Simulation summary

1. Rb2CrF5 in P4/mmm, no. 123, +1.5% biaxial strain in the (001) plane: PBEsol highest zone-centre vibration of the computed cell 608.8 cm⁻¹, largest spin moment on one atom 2.463 μB, energy relative to the unstrained cell 1.133 meV/atom, mean in-plane stress, positive in tension 0.631 GPa
2. GaAlTe3 in Cmc21, no. 36: vdW-DF2 highest zone-centre vibration of the computed cell 238.8 cm⁻¹
3. rock-salt strontium oxide in Fm-3m, no. 225: r2SCAN highest zone-centre vibration of the computed cell 318.3 cm⁻¹
4. BaPbGa2Al2Se8 in P422, no. 89: r2SCAN highest zone-centre vibration of the computed cell 396.2 cm⁻¹, energy of mixing from PbGaAlSe4 and BaGaAlSe4 in the P4/nbm structure 3.805 meV/atom
5. L12 HfPt3: PET-OMAD-S (machine-learned potential) highest zone-centre vibration of the computed cell 173.3 cm⁻¹
6. Zn2Si2P2SbAs in C2, no. 5: HSE06 highest zone-centre vibration of the computed cell 456.8 cm⁻¹, energy of mixing from ZnSiPAs and ZnSiPSb in the I212121 structure 4.776 meV/atom
7. Ag2HgGeTe3S in Cm: PBEsol highest zone-centre vibration of the computed cell 329.7 cm⁻¹, energy of mixing from Ag2HgGeS4 and Ag2HgGeTe4 in the I-42m structure 10.72 meV/atom
8. La2O2BrI in P4mm: PBEsol (remark: doubtful: it relaxed to a cell whose proportions differ from the given one's by over 8%) highest zone-centre vibration of the computed cell 521.5 cm⁻¹
9. CoGa2Se4 in I-42m, no. 121, +0.75% biaxial strain in the (001) plane: PET-OMat-S+D3(BJ) (machine-learned potential) highest zone-centre vibration of the computed cell 275.3 cm⁻¹, energy relative to the unstrained cell 0.530 meV/atom, mean in-plane stress, positive in tension 0.494 GPa
10. MgZnHgO3 in P2/m, no. 10: r2SCAN highest zone-centre vibration of the computed cell 689.5 cm⁻¹, energy of mixing from Zn2HgO3 and Mg2HgO3 in the R-3m structure -2.141 meV/atom
11. BaCaSbH in P-6m2, no. 187: HSE06 highest zone-centre vibration of the computed cell 791.5 cm⁻¹
12. AgNS3 in R3m, no. 160: PBEsol highest zone-centre vibration of the computed cell 823.9 cm⁻¹
13. BiSbTe2I2 in Pm, no. 6: rVV10 highest zone-centre vibration of the computed cell 157.3 cm⁻¹, energy of mixing from BiTeI and SbTeI in the P3m1 structure -0.476 meV/atom
14. SnSi3Ge4 in Pm: GFN1-xTB (tight binding) highest zone-centre vibration of the computed cell 442.0 cm⁻¹, energy of mixing from SnGe and SiGe in the Pmna structure 6.863 meV/atom
15. Mn3B4 in Immm, no. 71: MACE-MPA-0 (machine-learned potential) highest zone-centre vibration of the computed cell 885.4 cm⁻¹
16. nickel carbodiimide (NiCN2) in P-6m2, no. 187, at 8 GPa: r2SCAN highest zone-centre vibration of the computed cell 2240 cm⁻¹, largest spin moment on one atom 1.508 μB